Calculated properties

Within HSE06, a F_Se center in 2H-MoSe2 is found to have a nearest-neighbor F-Mo distance (charge state 0) of 2.14 Å and an off-center displacement of F (charge state 0) of 0.47 Å.